The neutral point defect V_In in rhombohedral ordered In₀.₅GaAl₀.₅O₃ (R3, no. 146) (40-atom cell, μ_i = μ_i(pure element)) was studied in DFT-PBE, where its defect formation enthalpy ΔH_f equals 7.60 eV. PbTiO3 (R3m) was studied in DFT-PBEsol, where its static k value equals 218.4. Experiment gives PbTiO3 (perovskite, P4mm) a static permittivity of 200 (approximate value). Within DFT-r2SCAN, a (101̄1)-oriented rhombohedral ferric oxide surface (R3̄c, no. 167) (slab thickness = 5.8 Å) is found to have a spin polarization around the Fermi energy of 18.86 % and a maximum atom-resolved spin moment of 2.939 μB. A two-dimensional structure of trigonal BiSbI₆ (P312, no. 149) (1 monolayer) was studied in PET-MAD-S 1.6+D3(BJ) (machine-learned potential), where its cleavage energy equals 0.18 J/m². The point defect Zn_In (site 2 of 2) in trigonal ordered In₀.₅Al₀.₅N (P3m1, no. 156) (1 of 8 replaced) was studied in DFT-r2SCAN, where its lattice parameter a equals 3.284 Å, its unit-cell parameter c equals 10.85 Å, its average distance from the dopant site to its 4 nearest neighbors equals 2.021 Å and its change in average atomic volume equals -2.179 %. The (11-20) surface of ZnSiSb2 (R3m) (4.3 Å film) was studied in DFT-PBE, where its conduction band minimum below the vacuum level equals 4.35 eV. Within DFT-PBEsol, MgAgAs-type ScAuSn is found to have a lattice parameter a of 6.420 Å. Measurements on ScAuSn (F-43m) find a = 6.419 Å (MgAgAs type). Within DFT-PBE, a (100)-oriented tetragonal NaYBi surface (I4/mmm, no. 139) (slab thickness = 9.0 Å) is found to have a vacuum work function of 3.12 eV. Within DFT-PBE, the (11-20) surface of CaCuP (P63/mmc) (8.0 Å film) is found to have a calculated smallest valence-to-conduction band gap at the same k-point of 0.784 eV. orthorhombic CoRu (Cmcm, no. 63) was studied in optB86b-vdW, where its density of electronic states g(E) within roughly 0.2 eV on either side of the Fermi level equals 1.288 states/eV per atom and its average v_F equals 2.539 10⁵ m/s. Within DFT-PBEsol, a (001)-cut slab of YNi (approximately 11 Å thick, with Si on the outermost Ni sites) is found to have a vacuum work function of 3.35 eV. A two-dimensional structure of trigonal ordered InSe₀.₅S₀.₅ (P3̄m1, no. 164) (number of layers: 3) was studied in HSEsol, where its calculated VBM–CBM gap equals 1.70 eV. Within DFT-r2SCAN, As substituting for Se (next to 1 Hg and 3 Mg) in HgMg3S2Se2 (P3m1) (12.5% As) is found to have a lattice parameter a of 4.142 Å, a unit-cell parameter c of 13.60 Å, an average distance from the dopant site to its 4 nearest neighbors of 2.565 Å and a change in average atomic volume of 0.117 %. Within DFT (LDA), the (0001) surface of Au2Cu (P-3m1) (19.8 Å film) is found to have a calculated VBM–CBM gap of 0.00 eV. Within DFT-PBE, tetragonal Mn₂CoNiAl₂Si₂ (P4̄m2, no. 115) is found to have a density of 6.204 g/cm³, an avg. NN distance r_NN of 2.434 Å, an avg. distance from Co to its 8 NNs of 2.428 Å and an avg. distance from Ni to its 8 NNs of 2.468 Å. Within r2SCAN+D3(BJ), monoclinic ordered W₀.₅Mo₀.₅S₁.₅Te₀.₅ (Pm, no. 6) is found to have a calculated VBM–CBM gap of 1.01 eV. The neutral point defect In_Ga in rhombohedral indium gallium zinc oxide (R3m, no. 160) (periodic cell with 28 atoms) was studied in DFT-PBEsol, where its mean outward NN displacement Δr around the defect equals 0.127 Å and its largest displacement magnitude among host-lattice atoms equals 0.160 Å. Within PET-MAD-S 1.6 (machine-learned potential), a (112̄0)-oriented trigonal ordered PbS₀.₅Se₀.₅ surface (P3m1, no. 156) (slab thickness = 10.4 Å) is found to have an E_surf of 0.40 J/m². Within LAK, the neutral point defect V_Se in hexagonal YSeH (P6̄m2, no. 187) (periodic cell with 24 atoms) is found to have a calculated largest E_g near the Fermi energy of 1.101 eV and a calculated energy separation between the highest filled and lowest empty states of 0.981 eV. Within MACE-MPA-0 (machine-learned potential), tetragonal Ta₈BC₃ (P422, no. 89) is found to have an enthalpy of formation of -0.21 eV atom⁻¹. A two-dimensional structure of trigonal ordered GaSe₀.₅S₀.₅ (P3m1, no. 156) (number of layers: 2) was studied in PBE+D3(BJ), where its harmonic mean of the directional hole effective masses equals 2.521 mₑ. Within DFT-PBE, a (010)-oriented orthorhombic TaWMo surface (Fmm2, no. 42) (slab thickness = 6.9 Å) is found to have an avg. NN distance r_NN of 2.734 Å, a separation of the film's two opposite outermost atomic planes of 4.685 Å and a shortest interatomic distance of 2.704 Å. Within DFT-PBE, HfZrSiGeO8 (I-4m2) is found to have an average volume per atom of 11.6 A^3/atom. The point defect Mo_Nb (site 2 of 2) in trigonal NbSiC₂ (P3m1, no. 156) (1 of 8 replaced) was studied in DFT-r2SCAN, where its substitutional energy equals 0.88 eV.